First-principles data

| Crystal | Case | Functional | Remark | Shortest lattice constant [Å] | Middle lattice constant [Å] | Longest lattice constant [Å] | Volume per formula unit [Å³] | Largest displacement from an ideal site [Å] |
|---|---|---|---|---|---|---|---|---|
| anatase TiO₂ supercell of 16 formula units with 3 P and 1 Li substituting for Ti | space group P1, fully optimized lattice, most stable atomic arrangement found | r2SCAN+rVV10 | not checked against measurements | 3.747 | 3.800 | 9.908 | 35.22 | 1.04 |